With r2SCAN, we obtain for SrCu₂O₂ [#141] an ε_misfit on Si(001) (best match with symmetry retained) of 0.3 %, a MCIA on the silicon (001) substrate for mismatch up to 2% of 30 Å², an in-plane strain for the best simple symmetry-conserving match to the silicon (001) substrate of 0.3 % and an epitaxial strain on Si(001) (best simple match) of 0.3 %.

With r2SCAN, we obtain for chalcopyrite AgAlTe₂ an ε_misfit on Si(001) (best match with symmetry retained) of 14.6 %, an in-plane strain for the best simple symmetry-conserving match to the silicon (001) substrate of 14.65 % and an epitaxial strain on Si(001) (best simple match) of 14.6 %.

With r2SCAN, we obtain for chalcopyrite ZnSnP₂ an ε_misfit on Si(001) (best match with symmetry retained) of 3.6 %, an in-plane strain for the best simple symmetry-conserving match to the silicon (001) substrate of 3.64 % and an epitaxial strain on Si(001) (best simple match) of 3.6 %.

Calculations on Ag2GaAlTe4 [I-4] with r2SCAN yield an ε_misfit on Si(001) (best match with symmetry retained) of 14.6 %, an in-plane strain for the best simple symmetry-conserving match to the silicon (001) substrate of 14.59 % and an epitaxial strain on Si(001) (best simple match) of 14.6 %.

With r2SCAN, we obtain for CuAlTe₂ [#122] an ε_misfit on Si(001) (best match with symmetry retained) of 9.9 %, a MCIA on the silicon (001) substrate for mismatch up to 2% of 74 Å², an in-plane strain for the best simple symmetry-conserving match to the silicon (001) substrate of 9.89 % and an epitaxial strain on Si(001) (best simple match) of 9.9 %.